First-principles data

[HSE06] manganese chromium aluminum boride MnCrAl2B2 (C2/m): computed energy band gap = 0.0 eV
[HSE06] intermetallic AuBi (P6_3/mmc): computed energy band gap = 0.0 eV
[r²SCAN] PbSO3 (P21/m): computed energy band gap = 3.8 eV
[HSE03] Rh2NiInB (P4/mmm): computed energy band gap = 0.0 eV
[PBEsol] intermetallic PdNi4, thin film exposing the (110) face, about 8 Å thick ({210} on the underlying cubic axes), with Pt for the outermost Ni: computed energy band gap = 0.0 eV
[HSE06+D3(BJ)] Pt5Se9Te (Cm), freestanding sheet, 2 layers: computed energy band gap = 0.8 eV
[HSE06] Ce2N2Se(11-20) surface (P-3m1), 3.9 Å film: computed energy band gap = 2.5 eV
[HSE06] Ir4Co5, (110) film, about 11 Å thick ({100} on the underlying cubic axes), with Ni for the outermost Co: computed energy band gap = 0.0 eV